4H-SiC [P63mc], B on Si's site next to Cl on C's site, 4H polytype, charge +1, spin 1/2, on the hexagonal site of C and the quasi-cubic site of Si, about C1 symmetry, nucleus: Si with 4 C at 1.89 to 1.90 Å and 1 Si at 2.64 Å, 2.64 Å from the atom with the most spin by r2SCAN on HSE06 geometries (remark: the isotropic part lacks core polarization) → isotropic HFCC of ²⁹Si -20.5 MHz, anisotropic ²⁹Si hyperfine constant b (A∥ = a + 2b) -1.18 MHz
diamond cubic silicon, substitutional gold dopant paired with a substitutional bismuth dopant (Au(Si)–Bi(Si)), charge -1, spin 1/2, about C1 symmetry, nucleus: Si with 3 Si at 2.32 to 2.36 Å and 1 Au at 2.38 Å, with the most spin by r2SCAN on HSE06 geometries (remark: the isotropic part lacks core polarization) → isotropic HFCC of ²⁹Si -106 MHz, anisotropic ²⁹Si hyperfine constant b (A∥ = a + 2b) -23.5 MHz
zinc-blende SiGe, zinc atom occupying a silicon lattice site (Zn(Si)), an ordered alloy, charge -1, spin 1/2, about Cs symmetry, nucleus: Si with 4 Ge at 2.40 to 2.41 Å, 6.08 Å from the atom with the most spin by DFT-HSE06 (remark: probably depends on the cell's size; the isotropic part lacks core polarization) → isotropic HFCC of ²⁹Si -7.83 MHz, anisotropic ²⁹Si hyperfine constant b (A∥ = a + 2b) -3.68 MHz
quartz (silica) [P3221, no. 154], boron atom occupying a silicon lattice site paired with a zirconium atom occupying a silicon lattice site (B(Si)–Zr(Si)), charge 0, spin 1/2, about C1 symmetry, nucleus: Si with 4 O at 1.60 to 1.64 Å, 3.01 Å from the atom with the most spin by r2SCAN on HSE06 geometries (remark: the isotropic part lacks core polarization) → isotropic HFCC of ²⁹Si 13.5 MHz, anisotropic ²⁹Si hyperfine constant b (A∥ = a + 2b) -0.65 MHz
θ-alumina, silicon atom occupying an aluminum lattice site paired with a silicon atom occupying an aluminum lattice site (Si(Al)–Si(Al)), charge -1, spin 1/2, on the Al site with 4 O at a mean 1.77 Å and the Al site with 6 O at a mean 1.93 Å, about Cs symmetry, nucleus: Si with 3 O at 1.62 to 1.66 Å and 1 Si at 2.23 Å, part of the defect, 2.23 Å from the atom with the most spin by DD-PBE0 on HSE06 geometries (remark: this charge is never the stable one; the isotropic part lacks core polarization) → isotropic HFCC of ²⁹Si -184 MHz, anisotropic ²⁹Si hyperfine constant b (A∥ = a + 2b) -8.20 MHz
beta-silicon nitride, rhodium interstitial (Rh(i)), charge -2, spin 1/2, about C3h symmetry, nucleus: Si with 4 N at 1.72 to 1.74 Å, 6.05 Å from the atom with the most spin, mean of 6 alike by PBEsol on HSE06 geometries (remark: this charge is never the stable one; the isotropic part lacks core polarization) → isotropic HFCC of ²⁹Si -4.05 MHz, anisotropic ²⁹Si hyperfine constant b (A∥ = a + 2b) -0.05 MHz
Si2N2O [Cmc21], B on Si's site next to N on O's site, charge +1, spin 1/2, about C1 symmetry, nucleus: Si with 1 O at 1.60 Å and 3 N at 1.69 to 1.83 Å, 2.74 Å from the atom with the most spin by r2SCAN on HSE06 geometries (remark: the isotropic part lacks core polarization) → isotropic HFCC of ²⁹Si -32.6 MHz, anisotropic ²⁹Si hyperfine constant b (A∥ = a + 2b) -3.46 MHz